Simulation summary

compound & case & functional & remark & quadrupole coupling C_Q of ⁶⁷Zn [MHz] \\
\hline
InGaZnO₄ (amorphous, quench rate = 3 K/ps) & Zn atom (bonded to 4 O at 1.95 to 2.02 Å), quenched, defect-free, sample ID 7 & HSE06 on r²SCAN geometries & such values missed their lab check; a learned potential made the glass & 9.8 \\